the reaction Sc(acac)3* → Sc(acac)2* + acac* on Al/Sc-terminated Al3Sc(111) precovered with 10.3 Sc per nm² (2.03 nm² cell, acac: acetylacetonate) was studied in rev-vdW-DF2 (remark: the saddle has no imaginary mode on a rigid slab), where its stretched Sc-O bond length in the TS geometry (bond breaking) equals 2.51 Å, its q_ads(TS), net Bader charge equals -8.29 e and its ΔZPE‡ (forward) equals -0.06 eV.